Computed values

compound  space group  case  theory  remark  result
In₃GaSb₄  Pm-3m, No. 221  -  PBEsol  -  DOS near EF (about ±0.4 eV) 0.571 states/eV per atom
W₄MoO₁₂  I4/mmm, No. 139  -  r2SCAN  -  cell parameter a 7.572 Å; unit-cell parameter c 7.250 Å
Y₂Co₁₂P₇  P-6, No. 174  Y-site Ta (15-fold site), 1 out of 4  PET-OMat-S (machine-learned potential)  -  substitution energy 1.7 eV
Fe₁₃Ga₃  Amm2, No. 38  Ga-site Ge (next to 12 Fe and 2 Ga), 1 out of 6  r2SCAN+rVV10  doubtful: it includes the strain energy of another functional's geometry  substitution energy 0.2 eV
Li2MgSi  F-43m  neutral Li vacancy (next to 4 Li and 4 Mg), 64-atom cell  HSE06  doubtful  total spin magnetic moment of the cell 1 Bohr magnetons
CaRuPtSi₂  I-4m2, No. 119  -  r2SCAN+SOC  -  DOS near EF (about ±0.4 eV) 0.321 states/eV per atom
Ti2BN  Cmcm  -  HSE06  -  DOS near EF (about ±0.4 eV) 0.278 states/eV per atom
WPt₃  Pmmn, No. 59  neutral vacancy on the Pt sublattice (site 2 of 2), W-rich case, periodic cell with 32 atoms  HSE06  doubtful: it includes the strain energy of another functional's geometry  E_form 1.7 eV